compound & system & method & remark & result \\
\hline
zinc-blende GaAs & Si–vacancy complex ($\mathrm{Si_{Ga}}$–$\mathrm{V_{Ga}}$), charge 0, spin 1, about C1 symmetry, nucleus: Ga with 4 As at 2.45 to 2.52 Å, 5.95 Å from the atom with the most spin & HSE06 & the ground state is unsure; the isotropic part lacks core polarization & principal ⁶⁹Ga hyperfine value (smallest in size) 29.6 MHz; principal ⁶⁹Ga hyperfine value (middle in size) 30.1 MHz; principal ⁶⁹Ga hyperfine value (largest in size) 40.2 MHz \\
Y diffusion along the Rh(111)/O-terminated α-quartz SiO$_2$(0001) coincidence interface & 13:4 lattice match, 13.9° rotation, strains of -1.5% and -1.5% in SiO$_2$ & PBEsol & the same calculation in r2SCAN missed its lab check; an idealized interface & energy of the substitutional Y above the most stable state of Y there 0.49 eV; energy of the pair of substitutional Y and a vacancy on Rh sites above the most stable state of Y there 0.00 eV \\
amorphous mixed oxide of indium, gallium and zinc in the atomic proportions 5:1:3 & O atom (of a hydroxyl; neighbours Zn at 2.10 Å (which has 5 O), In at 2.16 Å (6 O), In at 2.23 Å (5 O); H at 0.977 Å; 0.98 Å from the defect) at interstitial H (charge +1; as a hydroxyl; nearest metals Zn at 2.4 Å, Zn at 2.5 Å, Zn at 2.5 Å, In at 2.6 Å and In at 2.7 Å) & r2SCAN ΔSCF & a learned potential made the glass; the structure isn't a minimum in HSE06; includes a lasting rearrangement of the glass; without the cell's charged background, about 0.2 eV higher per unit of positive charge & core-level O 1s binding-energy shift (relative to its element's mean in the defect-free film) 1.64 eV \\
amorphous In-Ga oxide (In:Ga = 1:2) & Ga atom (bonded to 4 O; 3.13 Å from the defect) at an O vacancy holding two H (charge +2; as one H on metal and a hydroxyl; the missing O was bonded to 3 Ga; nearest metals Ga at 1.8 Å, Ga at 2.3 Å, Ga at 2.7 Å, Ga at 3.0 Å and Ga at 3.0 Å) & HSE06 on r2SCAN geometries & such values missed their lab check; a learned potential made the glass & quadrupole coupling C_Q of ⁷¹Ga -15.4 MHz \\